DFT results

amorphous HfO2 with no terminating surface groups, reaction Mo(PhEt)2 → Mo(PhEt)* + PhEt (Mo(PhEt)2 = bis(ethylbenzene)molybdenum), 1.19 nm² slab cell, gas phase at 10 Pa by transition-state theory on optB88-vdW//r²SCAN+rVV10 (remark: r2SCAN+rVV10 missed its lab check on sticking probabilities; a higher saddle may lie on the way; a lower path may exist; an unconfirmed saddle; an upper limit; crowded by its periodic images; one patch of a glass that a learned potential made) => log10 of the net turnover frequency in s⁻¹ at 150 °C, neglecting competing reactions -7.3, log10 of the net turnover frequency in s⁻¹ at 250 °C, neglecting competing reactions -3.9, log10 of the net turnover frequency in s⁻¹ at 350 °C, neglecting competing reactions -3.4, log10 of the net turnover frequency in s⁻¹ at 450 °C, neglecting competing reactions -3.2